Computed values

DFT-PBE predicts that neutral V$_\text{Si}$ in monoclinic GeSiN$_{2}$O (Cm, no. 8) (supercell of 30 atoms) has an average nearest-neighbor outward relaxation at the defect site of 0.123 angstrom and a maximum host-atom displacement Δr$_{max}$ of 0.360 angstrom.

DFT (LDA) predicts that neutral Ge$_\text{C}$ in rhombohedral Si$_{2}$CGe (R3m, no. 160) (supercell of 28 atoms) has an average nearest-neighbor outward relaxation at the defect site of 0.346 angstrom and a maximum host-atom displacement Δr$_{max}$ of 0.430 angstrom.

DFT (LDA) gives neutral Si$_\text{Nb}$ in hexagonal NbSiC$_{2}$ (P6$_{3}$mc, no. 186) (supercell of 32 atoms) an average nearest-neighbor outward relaxation at the defect site of -0.163 angstrom and a maximum host-atom displacement Δr$_{max}$ of 0.192 angstrom.

DFT-PBE gives a neutral Ni vacancy (8-fold site) in Ni3Al4 (P-1) (35-atom cell) an average nearest-neighbor outward relaxation at the defect site of -0.027 angstrom and a maximum host-atom displacement Δr$_{max}$ of 0.115 angstrom.

r2SCAN+rVV10 gives neutral V$_\text{O}$ in orthorhombic CrOCl (chromium(III) oxide chloride) (Pmmn, no. 59) (supercell of 24 atoms) an average nearest-neighbor outward relaxation at the defect site of -0.008 angstrom and a maximum host-atom displacement Δr$_{max}$ of 0.060 angstrom.

DFT-r2SCAN gives neutral V$_\text{Si}$ in cubic perovskite strontium metasilicate (supercell of 40 atoms) an average nearest-neighbor outward relaxation at the defect site of 0.197 angstrom and a maximum host-atom displacement Δr$_{max}$ of 0.197 angstrom.

DFT-PBE gives neutral V$_\text{Te}$ (site 6 of 6) in orthorhombic BiInSb$_{2}$Te$_{6}$ (Imm2, no. 44) (supercell of 30 atoms) an average nearest-neighbor outward relaxation at the defect site of 0.056 angstrom and a maximum host-atom displacement Δr$_{max}$ of 0.224 angstrom.

DFT-PBE predicts that a neutral In vacancy in LiInSnO4 (Pmc21) (28-atom cell) has an average nearest-neighbor outward relaxation at the defect site of 0.204 angstrom and a maximum host-atom displacement Δr$_{max}$ of 1.601 angstrom.

DFT (LDA) predicts that a neutral Br-on-Cl antisite in Cu2ClBr (P213) (32-atom cell) has an average nearest-neighbor outward relaxation at the defect site of 0.097 angstrom and a maximum host-atom displacement Δr$_{max}$ of 0.112 angstrom.

PBE+D3(BJ) gives neutral V$_\text{W}$ (site 1 of 4) in trigonal ordered WS$_{0.75}$Se$_{1.25}$ (P3m1, no. 156) (supercell of 36 atoms) an average nearest-neighbor outward relaxation at the defect site of -0.011 angstrom and a maximum host-atom displacement Δr$_{max}$ of 0.135 angstrom.

DFT-PBE predicts that neutral V$_\text{Ru}$ in hexagonal MoRu (P$\bar{6}$m2, no. 187) (supercell of 36 atoms) has an average nearest-neighbor outward relaxation at the defect site of -0.005 angstrom and a maximum host-atom displacement Δr$_{max}$ of 0.051 angstrom.

DFT-PBEsol gives neutral Al$_\text{As}$ in tetragonal ordered AlAs$_{0.5}$P$_{0.5}$ (P$\bar{4}$m2, no. 115) (supercell of 32 atoms) an average nearest-neighbor outward relaxation at the defect site of 0.094 angstrom and a maximum host-atom displacement Δr$_{max}$ of 0.178 angstrom.

DFT-r2SCAN gives neutral V$_\text{Hf}$ in cubic ordered Hf$_{0.75}$Ti$_{0.25}$N (Pm$\bar{3}$m, no. 221) (supercell of 32 atoms) an average nearest-neighbor outward relaxation at the defect site of 0.049 angstrom and a maximum host-atom displacement Δr$_{max}$ of 0.093 angstrom.

DFT-PBEsol gives a neutral As-on-Ga antisite (site 1 of 2) in Ga2Al4PAs5 (P3m1) (36-atom cell) an average nearest-neighbor outward relaxation at the defect site of 0.132 angstrom and a maximum host-atom displacement Δr$_{max}$ of 0.206 angstrom.

DFT-r2SCAN predicts that neutral Se$_\text{S}$ (site 5 of 5) in trigonal Cd$_{6}$S$_{5}$Se (P3m1, no. 156) (supercell of 36 atoms) has an average nearest-neighbor outward relaxation at the defect site of 0.087 angstrom and a maximum host-atom displacement Δr$_{max}$ of 0.108 angstrom.

r2SCAN+D3(BJ) predicts that neutral V$_\text{Hf}$ in trigonal HfSnSSe$_{3}$ (P3m1, no. 156) (supercell of 24 atoms) has an average nearest-neighbor outward relaxation at the defect site of -0.032 angstrom and a maximum host-atom displacement Δr$_{max}$ of 0.080 angstrom.

DFT-PBEsol predicts that a neutral Li vacancy (site 1 of 2) in LiO (P-62m) (36-atom cell) has an average nearest-neighbor outward relaxation at the defect site of 0.062 angstrom and a maximum host-atom displacement Δr$_{max}$ of 0.161 angstrom.

DFT-PBEsol gives neutral V$_\text{Sn}$ in rhombohedral Zn$_{2}$SnGeO$_{6}$ (R3, no. 146) (supercell of 40 atoms) an average nearest-neighbor outward relaxation at the defect site of 0.129 angstrom and a maximum host-atom displacement Δr$_{max}$ of 0.475 angstrom.

DFT-PBE predicts that neutral V$_\text{Ge}$ (next to 2 Ge and 2 Sn) in orthorhombic ordered Sn$_{0.25}$Si$_{0.25}$Ge$_{0.5}$ (Pmm2, no. 25) (supercell of 32 atoms) has an average nearest-neighbor outward relaxation at the defect site of -0.421 angstrom and a maximum host-atom displacement Δr$_{max}$ of 0.529 angstrom.

DFT-r2SCAN predicts that neutral V$_\text{N}$ (next to 2 Al and 4 Sc) in monoclinic ordered Sc$_{0.75}$Al$_{0.25}$N (C2/m, no. 12) (supercell of 48 atoms) has an average nearest-neighbor outward relaxation at the defect site of 0.082 angstrom and a maximum host-atom displacement Δr$_{max}$ of 0.134 angstrom.

DFT-PBE predicts that neutral V$_\text{Bi}$ (next to 4 Ga) in trigonal InGa$_{2}$Bi$_{3}$ (P3m1, no. 156) (supercell of 24 atoms) has an average nearest-neighbor outward relaxation at the defect site of -0.075 angstrom and a maximum host-atom displacement Δr$_{max}$ of 0.889 angstrom.

DFT-PBE predicts that a neutral Mo vacancy (site 2 of 2) in MoN (P63/mmc) (under -1% of biaxial strain in the (0001) plane, 32-atom cell) has an average nearest-neighbor outward relaxation at the defect site of 0.000 angstrom and a maximum host-atom displacement Δr$_{max}$ of 0.092 angstrom.

rev-vdW-DF2 predicts that neutral V$_\text{Te}$ in trigonal WSeTe (P$\bar{3}$m1, no. 164) (supercell of 24 atoms) has an average nearest-neighbor outward relaxation at the defect site of -0.130 angstrom and a maximum host-atom displacement Δr$_{max}$ of 0.166 angstrom.

DFT-PBE predicts that a neutral P vacancy (next to 4 Nb and 2 Ta) in TaNbP2 (Imm2) (under -2% of biaxial strain in the (001) plane ({001} on the underlying tetragonal axes), 36-atom cell) has an average nearest-neighbor outward relaxation at the defect site of -0.003 angstrom and a maximum host-atom displacement Δr$_{max}$ of 0.041 angstrom.

DFT-PBE gives neutral V$_\text{O}$ (4-fold site) in tetragonal Sr$_{2}$TiSnO$_{6}$ (I4/m, no. 87) (supercell of 30 atoms) an average nearest-neighbor outward relaxation at the defect site of -0.046 angstrom and a maximum host-atom displacement Δr$_{max}$ of 0.376 angstrom.

DFT-PBE predicts that neutral Si$_\text{Ru}$ in tetragonal SrHfRu$_{2}$Si$_{2}$ (P4mm, no. 99) (supercell of 24 atoms) has an average nearest-neighbor outward relaxation at the defect site of -0.009 angstrom and a maximum host-atom displacement Δr$_{max}$ of 0.166 angstrom.

DFT-PBE predicts that neutral V$_\text{Ni}$ in tetragonal CoNiAl$_{2}$ (P4/mmm, no. 123) (supercell of 32 atoms) has an average nearest-neighbor outward relaxation at the defect site of -0.051 angstrom and a maximum host-atom displacement Δr$_{max}$ of 0.051 angstrom.

DFT-PBE predicts that neutral V$_\text{C}$ in monoclinic Si$_{3}$CGe$_{2}$ (Cm, no. 8) (supercell of 30 atoms) has an average nearest-neighbor outward relaxation at the defect site of -0.103 angstrom and a maximum host-atom displacement Δr$_{max}$ of 0.559 angstrom.

PBE+D3(BJ) predicts that a neutral Ta vacancy (site 3 of 3) in Ta3MoSe8 (P1) (24-atom cell) has an average nearest-neighbor outward relaxation at the defect site of 0.011 angstrom and a maximum host-atom displacement Δr$_{max}$ of 0.100 angstrom.

PBE+D3(BJ) predicts that neutral W$_\text{Mo}$ in hexagonal ordered W$_{0.5}$Mo$_{0.5}$Se$_{2}$ (P$\bar{6}$m2, no. 187) (24-atom simulation cell, +0.75% equibiaxial strain parallel to (0001)) has an average nearest-neighbor outward relaxation at the defect site of 0.003 angstrom and a maximum host-atom displacement Δr$_{max}$ of 0.005 angstrom.

DFT-r2SCAN gives neutral Sb$_\text{Ga}$ in monoclinic ordered Ga$_{0.2}$Al$_{0.8}$Sb (Cm, no. 8) (supercell of 50 atoms) an average nearest-neighbor outward relaxation at the defect site of 0.283 angstrom and a maximum host-atom displacement Δr$_{max}$ of 0.295 angstrom.

PBE+D3(BJ) predicts that neutral V$_\text{Pt}$ (next to 3 Se and 3 Te) in trigonal Pt$_{3}$Se$_{4}$Te$_{2}$ (P$\bar{3}$m1, no. 164) (supercell of 36 atoms) has an average nearest-neighbor outward relaxation at the defect site of 0.020 angstrom and a maximum host-atom displacement Δr$_{max}$ of 0.206 angstrom.